According to r2SCAN + defect scattering theory, N at a vacancy of Pt near Pt on Al's site in Pt2Al3 (P-3m1) (replacing one 2d Al atom) (remark: not checked against measurements) has an isotropic average of the dilute-limit defect resistivity per at.% of 54.0 μΩ cm per at.%, a dilute-limit defect resistivity per at.% for current along a of 38.6 μΩ cm per at.% and an out-of-plane (c-axis) residual resistivity per at.%, dilute limit of 84.7 μΩ cm per at.%.

According to r2SCAN + defect scattering theory, the (C(i)–V(Al)) defect complex in ZrAl3 (I4/mmm) (vacancy on the 4d Al site, in a hole beside the vacant site, D023 structure) (remark: not checked against measurements) has an isotropic average of the dilute-limit defect resistivity per at.% of 26.8 μΩ cm per at.%, a dilute-limit defect resistivity per at.% for current along a of 21.5 μΩ cm per at.% and an out-of-plane (c-axis) residual resistivity per at.%, dilute limit of 37.5 μΩ cm per at.%.

According to RPBE + defect scattering theory, interstitial Cl next to a vacancy of Y in Al3Y (P63/mmc) (remark: not checked against measurements; another form may be the real one) has an isotropic average of the dilute-limit defect resistivity per at.% of 55.2 μΩ cm per at.%.

At the LAK + defect scattering theory level, the (C(i)–V(Al)) defect complex in Al3Zr4 (P6/mmm) (in a hole beside the vacant site) (remark: not checked against measurements) shows an isotropic average of the dilute-limit defect resistivity per at.% of 65.5 μΩ cm per at.%.

According to LAK + defect scattering theory, interstitial O next to a vacancy of Al in Al2La (Fd-3m) (remark: not checked against measurements) has a residual resistivity per atomic percent in the dilute limit of 50.9 μΩ cm per at.%.

At the LAK + defect scattering theory level, the defect formed when N substituted on the Al site rearranges in AlRu (Pm-3m) (remark: not checked against measurements; a host atom left its site as it relaxed) shows a residual resistivity per atomic percent in the dilute limit of 16.0 μΩ cm per at.%.

According to r2SCAN + defect scattering theory, the (C(i)–V(Cu)) defect complex in AlCu3 (Pmmn) (Cu vacancy at Wyckoff 2b, a < b) (remark: not checked against measurements) has an isotropic average of the dilute-limit defect resistivity per at.% of 12.6 μΩ cm per at.%, a dilute-limit defect resistivity per at.% for current along a of 9.99 μΩ cm per at.%, a dρ_0,b/dc (c → 0) of 14.2 μΩ cm per at.% and an out-of-plane (c-axis) residual resistivity per at.%, dilute limit of 13.5 μΩ cm per at.%.

According to PBEsol + defect scattering theory, interstitial O next to a vacancy of Al in AuAl (P21/m) (vacancy on the 2e Al site whose nearest neighbor is Au at 2.61 Å, cell with β = 92°) (remark: not checked against measurements; only metastable, as the same atoms are lower as a pair) has an isotropic average of the dilute-limit defect resistivity per at.% of 27.8 μΩ cm per at.%.